* ZnInGaO4 (R3m), Pt on In's site, ordered model, charge +1, no free-carrier scattering, 1e20 defects/cm³, 300 K, relaxation-time approximation: r²SCAN + T-matrix and Boltzmann transport (remark: this method missed its lab check on dopants that give free carriers; the defect's scattering is probably a little low; the real, disordered material conducts heat much less well) phonon mean free path (MFP) at which cumulative κ reaches 50% of the total 180 nm